{"formula": "LiRhSe₂", "sg": "P3̄m1", "case": "neutral rhodium self-interstitial (Rhᵢ), calculated in a cell of 36 atoms", "xc": "PBEsol", "reflectance at 589 nm [%]": 48.24, "refractive index at 589 nm": 3.288, "absorption index k at 589 nm": 2.650, "refractive index at 193 nm": 1.763}